First-principles data

Cd2SnSiO6 [R3]
functional: revPBE+D3(BJ)
remark: doubtful: it includes the strain energy of another functional's geometry
ΔE$_{mix}$ vs. R32 CdSnO$_3$ and R32 CdSiO$_3$: -18.70 meV atom⁻¹